compound; space group; method; result
Be2GeSiN4; I-4; r²SCAN; formation energy -1.1 eV/atom
delafossite CuInO2; R-3m; r²SCAN; "modulus of rigidity 40 GPa; tensile modulus 109 GPa"
Ba2Mg12Ge7; P-6; HSE; calculated band gap 0.1 eV
TlBa2Sr2V3O12; I41/acd; r²SCAN; net spin moment 0.0 μ_B/atom